{"formula": "an Al vacancy near the interface of SiO2 on the polar faces of Al0.25Ga0.75N", "case": "3.9 Å into the Al0.25Ga0.75N from interface 2, the N face, (000-1), of Al0.25Ga0.75N against SiO2, at a site bonded to 4 N", "xc": "HSE06", "remark": "one site in one model; a metastable level; this method missed its lab check; includes rebonding", "position of the vertical 0 → -1 level above the top of the valence band of Al0.25Ga0.75N [eV]": 2.08, "E_relax after vertical transition (0 → -1) [eV]": 0.36, "position of the vertical -1 → 0 level above the top of the valence band of Al0.25Ga0.75N [eV]": 0.33, "E_relax after vertical transition (-1 → 0) [eV]": 1.40, "ΔQ between the relaxed geometries of charge states 0 and -1 [amu^½ Å]": 4.8}